DFT results

Crystal, Symmetry, System, Method, Remark, Result
V2N, "P-31m, #162", "Mg_V center, chemical potentials bounded by the elemental phases or spontaneous vacancy formation, competing compounds not considered", optB86b-vdW on r²SCAN geometries, not checked against measurements, "defect formation energy of dissolved Mg, V-rich chemical potentials, bulk Mg reference 1.65 eV; defect formation energy of dissolved Mg, N-rich chemical potentials, bulk Mg reference 0.01 eV"
the reaction CH3C(O)CHCCCH* + O* → CH2C(O)CHCCCH* + OH* on Rh(100), -, -, harmonic transition-state theory on RPBE//rev-vdW-DF2, -, "log10(kf/s⁻¹) at 200 °C, per site at unit coverages 3.0; log10(kf/s⁻¹) at 300 °C, per site at unit coverages 4.5; log10(kf/s⁻¹) at 400 °C, per site at unit coverages 5.6; log10 of the reverse reaction rate per site in s⁻¹ at unit coverages and 300 °C 3.8"
"substitutional hydrogen on an oxygen site, H_O, in amorphous indium hafnium zinc oxide (In:Hf:Zn = 3:1:2)", -, "EF at the conduction band edge, referenced to half the total energies of O2 and H2", hybrid DFT (HSE06), a learned potential made the glass; not checked against measurements, standard deviation of the defect formation energy across sites (q = +1) 0.27 eV
α-Al2O3, "R-3c, #167", "Ni_i center, total magnetic moment 1 μB for q = -1 and 0 μB for q = -2", DFT (r2SCAN), one charge is never the lowest (negative U); this method missed its lab check, (−2/−1) double acceptor level above the valence band 6.07 eV; (−2/−1) double acceptor level below the conduction band 1.08 eV
reaction (EtCp)* → cyclo[C(CHCH3)CHCHCHCH]* + H* on Ni/Si-terminated NiSi(010) (axes b < a < c), -, -, rev-vdW-DF2, not checked against measurements, "reaction energy relative to isolated adsorbed species, without coadsorbate interactions -0.48 eV"
MoCl5 on an initially clean (110) surface of In0.5Ga0.5As, -, molecularly adsorbed at 0.69 per nm², r²SCAN+rVV10, "partly dissociated, with a bond stretched by over 18%; the alloy is an ordered stand-in", "adsorbate charge state from Bader charge analysis (net charge, electron gain negative) -1.11 e; adsorption-induced vacuum level shift 0.69 eV; absolute net spin population of the adsorbate from Hirshfeld analysis 2.02 μB"
zircon-type HfSiO4, -, "Ti_Hf–V_Si, charge -3, spin 1/2, about Cs symmetry, nucleus: Hf with 8 O at 1.92 to 2.36 Å, 4.5 Å from the atom with the most spin", r²SCAN on HSE06 geometries, the isotropic part lacks core polarization, isotropic component of the ¹⁷⁷Hf hyperfine tensor 7.33 MHz; dipolar ¹⁷⁷Hf hyperfine coupling constant T (A∥ = a_iso + 2T) 0.80 MHz
Ga2O3 with an amorphous structure, -, "Ga atom (bonded to 4 O; 3.46 Å from the defect) at an O vacancy with one H 3.0 Å away (charge -1; as H on metal; the missing O was bonded to 3 Ga; the metals nearest to the vacant site are Ga at 1.5 Å, Ga at 1.8 Å, Ga at 2.3 Å, Ga at 3.2 Å and Ga at 3.5 Å)", DFT (r2SCAN), "not checked against measurements; a learned potential made the glass; metals trap two of the electrons; without the cell's charged background, about 0.2 eV higher per unit of positive charge; with the core hole its sign may differ", initial-state ΔBE(Ga 1s) vs. the Ga mean in the defect-free film 0.12 eV; initial-state gallium 1s core-electron binding energy minus that of the same atom without the defect 0.10 eV
a-ZrO2-coated a-Al2O3, -, Al atom (bonded to 3 O at 1.86 to 1.89 Å and 1 Zr at 3.15 Å; 1.7 Å from the defect's centre; 1.6 Å into the amorphous Al2O3 from the interface) at an O vacancy (charge 0; 0.1 Å into the amorphous Al2O3 from the interface) in a stack, HSE06 ΔSCF, atoms' shifts narrowly missed their lab check; one small model of the interface; the frozen core made Al's shifts 12% off in test molecules, ΔBE(Al 2p) vs. the interior mean of defect-free amorphous Al2O3 -1.13 eV
alpha-quartz GeO2, P3121, "Si on Ge's site next to Y on Ge's site, charge 0, spin 1/2, about C1 symmetry, nucleus: O with 1 Ge at 1.70 Å and 1 Y at 2.08 Å, 2.87 Å from the atom with the most spin", DD-PBE0 on HSE06 geometries, "a lower, rearranged state exists", isotropic ¹⁷O hyperfine constant A_iso -9.01 MHz; electron–nuclear dipolar coupling constant T for ¹⁷O (A∥ = A_iso + 2T) -5.35 MHz; e²qQ/h for ¹⁷O -5.99 MHz; Voronoi spin population of the atom 0.029 electrons
aminated monoclinic-phase HfO2(001) surface with 3.8 nm⁻² bridging NH2 plus 3.8 nm⁻² bridging OH, -, "band of the bend of OH bonded to three Hf (mixed with the twist of NH2 bonded to two Hf; the lower in wavenumber of 2 such; one mode per cell) at the reacting site after the step N-H* + HfCl4 → N-HfCl3* + HCl, 1.1 nm² per periodic cell", r²SCAN+rVV10, the product may have lower forms, band composition (share of the assigned motion) 45 %
cleavage of the Si–O bond by HF in water for the Si(OSiH3)F2-OSiH3 cluster model of SiO2, -, "with 2 extra explicit water molecules and 1 M etchant, via an associative route", r²SCAN-D4/SMD//B3LYP-D4, this method missed its lab check, "ΔG‡ for Si-O bond cleavage via TS3 measured from the separated reactants at 25 °C 36.5 kJ mol⁻¹; G_rel of the product complex (25 °C, reference: infinitely separated reactants) 25.6 kJ mol⁻¹"
"diamond(100)-2×1, clean, symmetric-dimer model", -, "N atom (in C8H23HfN4; bonded to 2 C and Hf, and to C of the surface) of reacted Hf(NMe2)4 (split into C8H23HfN4 (on C) and H (on C)), adsorbed at an areal density of 0.99/nm²", r²SCAN ΔSCF on r²SCAN+rVV10 geometries, not checked against measurements; other products may be lower, N 1s CLS vs. the N site with one Hf and 2 C as bonded neighbours in gas-phase TDMAHf 1.88 eV; initial-state contribution to the N 1s core-level shift relative to N bonded to 2 C and Hf in gas-phase Hf(NMe2)4 3.12 eV; ΔBE_final-state(N 1s) vs. N bonded to 2 C and Hf in Hf(NMe2)4(g) -1.24 eV
N substituting for O near the a-HfO2/a-In2O3 interface, -, at a depth of 0.6 Å in amorphous In2O3 from interface 1, TASK, one site in one model; a metastable level in HSE06; the glass itself may hold the carrier; the same calculation in HSE06 missed its lab check, (0/-1) charge transition level above the VBM of amorphous In2O3 1.74 eV
Si replacing Al at the metastable variant of the coincidence interface between θ-CuAl2(001) with Al termination and WC-type TaN(0001) with N termination, -, "solute occupying the most compressed Al site, one per 1.08 nm², surface cells matched 3:15, rotated by 15°, TaN strained 0.1% and -3.7%", DFT (r2SCAN), "not checked against measurements; an idealized interface, with no sites tried inside the TaN; the clean interface may be only metastable; a lower structure may exist", segregation energy relative to a substitutional site in bulk CuAl2 (negative = favorable segregation) 1.04 eV
ligand-transfer intermediate in the gas-phase reaction NiCl2 + Al(C2H5)3 → Ni(C2H5)Cl + Al(C2H5)2Cl, -, "triplet electronic state, with both the bonds the reaction breaks and those it forms", ωB97X-D3(BJ), -, ΔS with respect to the free reactants at 298 K and 1 bar -173.6 J/(mol K); length of the additional Ni-Al bond between the two reactants 2.29 Å; Ni-Al Mayer bond order (extra bond between the reactants) 0.31; length of the additional Ni-C bond between the two reactants 2.19 Å; Ni-C Mayer bond order (extra bond between the reactants) 0.48; Hirshfeld charge of the first reactant fragment -0.20 e